DFT results

ScCoGeH2 (Cm), no spin / r2SCAN+rVV10 / heat of formation: -0.4 eV per atom
Cs3Sn2Cl7 (Fmm2) / r2SCAN+rVV10 / heat of formation: -1.8 eV per atom
rutile VO2 (P4_2/mnm) / hybrid DFT (HSE06) / heat of formation: -2.6 eV per atom; vs experimental value: formation enthalpy = -713 kJ/mol, or -2.46 eV/atom (tetragonal)
Sr2PtO (R-3m) / hybrid DFT (HSE06) / heat of formation: -1.6 eV per atom
U5C2OS2 (R3m) / DFT (r2SCAN) / heat of formation: -1.3 eV per atom
CsAgCrF6 (Imma) / r2SCAN+rVV10 / heat of formation: -2.6 eV per atom
AgPb3O6 (C2/m) / DFT (r2SCAN) / heat of formation: -0.7 eV per atom
RbLuMg2Se4 (R-3m) / r2SCAN+rVV10 / heat of formation: -1.7 eV per atom